{"formula": "bare a-InGaZnO4 surface", "case": "C atom (bonded to 3 H and N; C-N 1.44 Å; one of 7 alike) of intact adsorbed Sn(NMe2)4, adsorbed at an areal density of 0.86/nm²", "xc": "HSE06 ΔSCF on r2SCAN+rVV10 geometries", "remark": "its lab check passed, but had no case like this; one small patch, and a learned potential made the glass", "core-level C 1s binding energy (from the vacuum level of the adsorbate-free surface, calibrated to one measured line) [eV]": 291.57}
{"formula": "amorphous Si3N4 (NH2: 4.3 nm⁻², NH: 4.3 nm⁻²)", "case": "C atom (bonded to H, N and C; one of 2 alike) of intact adsorbed pyridine, adsorbed at an areal density of 0.86/nm²", "xc": "HSE06 ΔSCF on r2SCAN+rVV10 geometries", "remark": "its lab check passed, but had no case like this; one small patch, and a learned potential made the glass; the surface is metastable, as it has a lower form; less sure, as electrons probably drifted into a level that the hole pulls down", "core-level C 1s binding energy (from the vacuum level of the adsorbate-free surface, calibrated to one measured line) [eV]": 290.30}
{"formula": "clean Si(100)-p(2×2) with buckled dimers", "case": "C atom (bonded to O and Mo, and to Si of the surface) of intact adsorbed Mo(CO)6, adsorbed at an areal density of 0.85/nm²", "xc": "r2SCAN ΔSCF on r2SCAN+rVV10 geometries", "remark": "its lab check passed, but had no case like this; at best metastable, as a reacted form is lower; less sure, as electrons probably drifted into a level that the hole pulls down", "core-level C 1s binding energy (from the vacuum level of the adsorbate-free surface, calibrated to one measured line) [eV]": 290.45}
{"formula": "bare Ir(111)", "case": "C atom (bonded to O and 2 C, and to Ir of the surface; C-O 1.40 Å, C-C 1.49 to 1.51 Å, C-surface Ir 2.18 Å) of intact adsorbed acetylacetone (enol), coverage 0.98 per nm²", "xc": "PBEsol ΔSCF on r2SCAN+rVV10 geometries", "remark": "its lab check passed, but had no case like this", "core-level C 1s binding energy (from the Fermi level, calibrated to one measured line) [eV]": 285.30}
{"formula": "F-terminated amorphous Al2O3 (7.2 F nm⁻²)", "case": "C atom (bonded to 3 H and O) of intact adsorbed MeOH, adsorbed at an areal density of 0.90/nm²", "xc": "PBEsol ΔSCF on r2SCAN+rVV10 geometries", "remark": "its lab check passed, but had no case like this; one small patch, and a learned potential made the glass; the surface is metastable, as it has a lower form", "core-level C 1s binding energy (from the vacuum level of the adsorbate-free surface, calibrated to one measured line) [eV]": 293.54}
{"formula": "bare CoSi2(111), ending in a Si-Co-Si trilayer", "case": "C atom (in C3H5O; bonded to 3 H and C) of reacted EtCOOH (split into C3H5O (on Co and Si) and OH (on Si)), coverage 0.91 per nm²", "xc": "PBEsol ΔSCF on r2SCAN+rVV10 geometries", "remark": "its lab check passed, but had no case like this; other products may be lower", "core-level C 1s binding energy (from the Fermi level, calibrated to one measured line) [eV]": 284.44}
{"formula": "Ru(0001) with one hcp-bound O atom per four top-layer Ru atoms (2×2 periodicity)", "case": "C atom (bonded to 3 H and C; one of 2 alike) of intact adsorbed 3-hexyne, adsorbed at an areal density of 0.99/nm²", "xc": "PBEsol ΔSCF on r2SCAN+rVV10 geometries", "remark": "its lab check passed, but had no case like this", "core-level C 1s binding energy (from the Fermi level, calibrated to one measured line) [eV]": 284.32}
{"formula": "pristine Mo(110)", "case": "C atom (in C4H10AlO; bonded to 3 H and C; 2.8 Å above the adsorbate-free surface's top heavy atom) of reacted AlMe2(OiPr) (split into C4H10AlO (on Mo) and CH3 (on Mo)), adsorbed at an areal density of 0.89/nm²", "xc": "RPBE ΔSCF on r2SCAN+rVV10 geometries", "remark": "its lab check passed, but had no case like this; other products may be lower", "core-level C 1s binding energy (from the Fermi level, calibrated to one measured line) [eV]": 284.76}
{"formula": "bare (110) face of RuAl", "case": "C atom (bonded to H and 2 C, and to Ru and Al of the surface; one of 2 alike) of intact adsorbed (benzene)(1,3-cyclohexadiene)ruthenium, adsorbed at an areal density of 1.00/nm²", "xc": "r2SCAN ΔSCF on r2SCAN+rVV10 geometries", "remark": "its lab check passed, but had no case like this; partly dissociated, with a bond stretched by over 18%; at best metastable, as a reacted form is lower", "core-level C 1s binding energy (from the Fermi level, calibrated to one measured line) [eV]": 284.38}
{"formula": "bare Cu(111)", "case": "C atom (in C6H6N; bonded to H and 2 C; one of 4 alike) of the adsorbed product of the step aniline → NHPh* + H* (aniline dissociates at a bond to H), coverage 1.14 per nm²", "xc": "r2SCAN ΔSCF on r2SCAN+rVV10 geometries", "remark": "its lab check passed, but had no case like this; the product may have lower forms", "core-level C 1s binding energy (from the Fermi level, calibrated to one measured line) [eV]": 284.18}
{"formula": "pristine W(110)", "case": "C atom (in CO; bonded to O, and to 3 W of the surface) of the adsorbed product of the step Mo(CO)6 → Mo(CO)5* + CO*, adsorbed at an areal density of 0.88/nm²", "xc": "r2SCAN ΔSCF on r2SCAN+rVV10 geometries", "remark": "its lab check passed, but had no case like this; the product may have lower forms", "core-level C 1s binding energy (from the Fermi level, calibrated to one measured line) [eV]": 284.64}
{"formula": "a-SiO2 with OH coverage of 4.1 nm⁻²", "case": "C atom (in C2H8NSi; bonded to 3 H and N; one of 2 alike) of the adsorbed product of the step O-SiH(NMe2)2* → O-SiH2(NMe2)* + MeN=CH2 (earlier: SiH(NMe2)3 binds at O-H and loses NMe2 as HNMe2), adsorbed at an areal density of 0.69/nm²", "xc": "r2SCAN ΔSCF on r2SCAN+rVV10 geometries", "remark": "its lab check passed, but had no case like this; one small patch, and a learned potential made the glass; the surface is metastable, as it has a lower form; the product may have lower forms", "core-level C 1s binding energy (from the vacuum level of the adsorbate-free surface, calibrated to one measured line) [eV]": 291.40}
{"formula": "gaseous 4-methylamino-3-penten-2-one (Hacnac)", "case": "C atom (bonded to N and 2 C), isolated gas-phase molecule", "xc": "RPBE ΔSCF on r2SCAN+rVV10 geometries", "core-level C 1s binding energy (from the vacuum level, calibrated to one measured line) [eV]": 291.57, "core-level C 1s binding-energy shift (relative to C bonded to 4 H in gaseous CH4) [eV]": 0.73}
{"formula": "hydroxylated bixbyite In2O3(111) surface with 3.4 bridging OH groups per nm²", "case": "C atom (in C6H6N; bonded to H and 2 C; one of 5 alike) of the adsorbed product of the step OH* + aniline → NHPh* + H2O, adsorbed at an areal density of 0.56/nm²", "xc": "HSE06 ΔSCF on r2SCAN+rVV10 geometries", "remark": "the product may have lower forms", "core-level C 1s binding energy (from the vacuum level of the adsorbate-free surface, calibrated to one measured line) [eV]": 288.60}
{"formula": "bare NiSi(010), in the setting Pnma, whose b is the shortest axis", "case": "C atom (in C8H13Pt; bonded to H, 2 C and Pt; one of 4 alike) of reacted Pt(MeCp)Me3 (split into C8H13Pt (on Si) and CH3 (on Si)), coverage 0.89 per nm²", "xc": "RPBE ΔSCF on r2SCAN+rVV10 geometries", "remark": "its lab check passed, but had no case like this; the thin slab distorts; the surface is metastable, as it has a lower form; other products may be lower; the hole is probably overscreened in this small cell; a charge-transfer final state, so the main line may lie higher", "core-level C 1s binding energy (from the Fermi level, calibrated to one measured line) [eV]": 284.67}
{"formula": "bare (100) face of TiN", "case": "C atom (bonded to 2 H and C, and to Ti of the surface; one of 2 alike) of intact adsorbed C2H4, adsorbed at an areal density of 0.86/nm²", "xc": "r2SCAN ΔSCF on r2SCAN+rVV10 geometries", "remark": "its lab check passed, but had no case like this", "core-level C 1s binding energy (from the Fermi level, calibrated to one measured line) [eV]": 284.68}